Calculated properties

compound  space group  system  functional  remark  E_vac − EF [eV]
Sr2HfBiO6 (010) surface  P21/c  6.0 Å thick  HSE06  doubtful: a missing or small moment may come from starting with too little spin, or none  5.17